Formula, Space group, Case, Theory, Remark, Result
InGaS2, P-6m2, "Sn substituting for Ga, 1 in 8", SevenNet-0 (machine-learned potential), doubtful: it includes the strain energy of another functional's geometry, energy of substitution 0.52 eV
Mg5In, P-62m, "(10-10) surface, 19.2 Å film", PBEsol, -, average nearest-neighbor distance 3.110 Å; film thickness t from the outermost nuclear positions 17.47 Å; shortest nearest-neighbor distance 3.081 Å
Ag2CuSn intermetallic, "P21/m, No. 11", "(010) face, 9.1 Å thick layer", PBEsol, -, density of states within about 0.2 eV of the Fermi energy 0.269 states/eV per atom
Sr2ZnWO6 (strontium zinc tungstate), "P21/c, No. 14", "(010) face, 11.2 Å thick layer", PBEsol, -, surface energy γ 1.23 J m-2
Cl1 F3 Sr2, "R3m, No. 160", -, PBE, -, electron effective mass m* 0.50 m_e
LiAgTa2O6, R3, "neutral Ta vacancy (site 1 of 2), 40-atom cell", vdW-DF-cx, -, calculated widest DOS gap near the Fermi level E_F 2.208 eV; calculated gap between the highest occupied and lowest unoccupied levels 0.000 eV
O3 Sb1 Ti1, "R3m, No. 160", -, LDA, -, density of states within about 0.2 eV of the Fermi energy 0.722 states/eV per atom; spin polarization around the Fermi energy 91.13 %; largest atomic spin magnetic moment 0.808 μB
HfSnS2Se2, Pm, -, PET-OMat-S+D3(BJ) (machine-learned potential), -, ΔH_f -0.94 eV atom⁻¹
AuCu4Al5, Cm, "(010) surface, 6.2 Å film", r²SCAN, -, surface energy γ 1.33 J m-2
Al2 N1 P1 (11-20) surface, "R3m, No. 160", 10.3 Å thick layer, PBE, doubtful: it includes the strain energy of another functional's geometry, surface energy γ 0.29 J m-2
ordered Cd0.5Zn1.5SnO4, "Imm2, No. 44", "neutral Cd_Sn, 28-atom supercell, referenced to the pure elements", vdW-DF-cx, doubtful: it includes the strain energy of another functional's geometry, ΔE_f 4.33 eV
InN (indium nitride), -, "(11-20) thin film, film thickness ~7 Å", PBE0@PBE, -, calculated band gap E_g 1.67 eV
rhombohedral antimony (11-20) surface, "R-3m, No. 166", 6.5 Å thick layer, PBE, doubtful: it includes the strain energy of another functional's geometry, surface energy γ 0.41 J m-2
ordered Cd0.5Zn0.5Se0.75Te0.25, "Pmm2, No. 25", "Sb_Se (site 2 of 2), 1 out of 12", optB88-vdW, doubtful, net spin magnetisation per cell 0.108 μB; largest atomic spin magnetic moment 0.017 μB
Mo2Pt3Pd intermetallic, "Pmm2, No. 25", "(110) face, 4.5 Å thick layer", PBE, -, work function Φ 4.98 eV
YRe2GeC, Cmcm, -, optB88-vdW, -, density of states within about 0.4 eV of the Fermi energy 0.556 states/eV per atom
magnesium cadmium zinc oxide (MgCdZnO3), "Cm, No. 8", -, SevenNet-l3i5+D3(BJ) (machine-learned potential), -, ΔH_f -1.69 eV atom⁻¹
tantalum tungsten molybdenum carbide (TaW2Mo2C5), "P3m1, No. 156", -, PET-OMAD-S (machine-learned potential), -, arithmetic mean of the Voigt and Reuss shear moduli 212.3 GPa; Young's modulus (Voigt–Reuss–Hill average) 524.0 GPa; C11 572.2 GPa; C12 174.0 GPa; C13 184.7 GPa; C33 751.8 GPa
Co5Cu intermetallic, "Cm, No. 8", -, rSCAN, -, density of states within about 0.4 eV of the Fermi energy 0.865 states/eV per atom; spin polarization around the Fermi energy -68.46 %; largest atomic spin magnetic moment 1.870 μB
NbSe2, P63/mmc, "sheet, 4 layers", PBE+D3(BJ), -, average nearest-neighbor distance 2.593 Å; distance between the outermost atomic planes 22.36 Å; mean interlayer distance 6.326 Å
ordered Ga0.5Al0.5P0.5Sb0.5, "R3m, No. 160", biaxially strained by -2.25% in the ordered crystal's own (0001) plane, r²SCAN, -, density of states within about 0.4 eV of the Fermi energy 0.032 states/eV per atom
As1 Mn2 P1 S6, -, 2D form, HSE06, -, largest atomic spin magnetic moment 2.183 μB
ordered K0.5Li0.5Ti2O4, "F-43m, No. 216", "neutral O_i, supercell size: 28 atoms", PBE, -, maximum host-atom displacement 1.319 Å
C1 N1 Nb1 Ti1 (11-20) surface, "R3m, No. 160", 6.1 Å thick layer, PBE, -, density of states within about 0.2 eV of the Fermi energy 0.446 states/eV per atom